Within DFT (r2SCAN), TiAl3-type Pd3In (I4/mmm) is found to have a volume of 16.0 Å3/atom.